We ran HSE06 on r²SCAN geometries on an In atom (bonded to 5 O; 2.75 Å from the defect) at an O vacancy holding two H (charge +2; as one H on metal and a hydroxyl; the missing O was bonded to 1 Ga and 2 Zn; nearest metals Ga at 1.8 Å, Zn at 2.5 Å, Zn at 2.8 Å, In at 3.1 Å and Ga at 3.7 Å) in a-InGaZnO4 at a low density of 4.75 g/cm³ (remark: such values missed their lab check, which had only other elements; a learned potential made the glass) and found that its indium-115 quadrupolar coupling C_Q is 212 MHz.